Compound, Symmetry, Case, Method, Ionization energy [eV]
ordered Si0.5Ge0.25Sn0.25, #40, "(100) facet, 10.0 Å layer with hydrogen surface passivation", HLE17, 5.88